SbB3N4 (Imm2), on the lattice of AlB3N4 by PBE+D3(BJ) => DOS near EF (about ±0.2 eV) 0.342 states/eV per atom
CoNi2Si6 (P-3m1) by PW91 => DOS near EF (about ±0.2 eV) 0.205 states/eV per atom
NaCl-type ZrAs by rSCAN => DOS near EF (about ±0.2 eV) 0.501 states/eV per atom, average Fermi velocity 7.380 10⁵ m/s, modulus of rigidity (Hill average) 68.61 GPa, Young's modulus (Voigt–Reuss–Hill average) 174.2 GPa, elastic modulus C11 310.9 GPa, elastic modulus C12 33.51 GPa
Mo1 P3 Ta1 W1 (No. 156), uniaxially strained by +3% along [0001] by revPBE (remark: doubtful: the k-mesh, or the interpolation on it, may be too coarse) => DOS near EF (about ±0.2 eV) 0.424 states/eV per atom
Al1 Ga1 N1 Sb1 (No. 25) by PBE => DOS near EF (about ±0.2 eV) 0.319 states/eV per atom, average Fermi velocity 7.601 10⁵ m/s
Ni5 Pt1 (No. 65), uniaxial strain ∥ [001]: +2%, transverse dimensions constant by BLYP => DOS near EF (about ±0.2 eV) 1.646 states/eV per atom, spin polarization around the Fermi energy -77.65 %, largest on-site spin moment 0.685 Bohr magnetons
Hf1 Si1 Ta1 (No. 153) by PBE => DOS near EF (about ±0.2 eV) 0.697 states/eV per atom
Sr2NiMoSe6 (Fm-3m) by LDA => DOS near EF (about ±0.2 eV) 0.890 states/eV per atom, spin polarization around the Fermi energy 10.52 %, largest on-site spin moment 0.568 Bohr magnetons